DFT results

At the PBEsol on r²SCAN geometries level, one impact of a neutral 25 eV Kr atom on rearranged form of amorphous SiO2 with F (incident along the normal, aimed at a point 0.1 Å from the highest Si atom, on a line that passes 0.89 Å from F 0.8 Å above the top and 0.10 Å from Si 0.4 Å below the top, slab at 0 K, at the moment of the greatest force on the projectile) (remark: not checked against measurements; one trajectory, not a mean; a learned potential made the glass) shows a P.E. w.r.t. the resting slab and a non-interacting projectile of 10.51 eV.